First-principles data

formula & symmetry & system & method & mean density of states in a window of roughly ±0.2 eV centred on E$_{F}$ [states/eV per atom] \\
\hline
WTiO$_{4}$ (010) & Cmmm & 13.7 Å film & DFT-PBE & 0.640 \\
ScHf$_{5}$ & P$\bar{6}$2m & - & DFT-PBEsol & 0.659 \\
L12 PdPt$_{3}$ (111) & - & 6.9 Å film & LDA (VWN) & 2.225 \\
TiTaAl$_{4}$ (010) & Amm2 & 3.9 Å film & DFT-PBE & 0.680 \\
Ti$_{2}$PtNiSi$_{2}$ (100) & Pmn2$_{1}$ & 3.7 Å film & r2SCAN+rVV10 & 0.719 \\
CoNi$_{2}$Si$_{6}$ (11$\bar{2}$0) & P$\bar{3}$m1 & 3.8 Å film & DFT-PBE & 0.430 \\
IrO$_{2}$ & - & (100)-cut slab, about 11 Å thick & DFT-PBEsol & 0.792 \\
LuNi$_{2}$B$_{2}$C (100) & I4/mmm & 3.5 Å film & DFT (r2SCAN) & 0.520 \\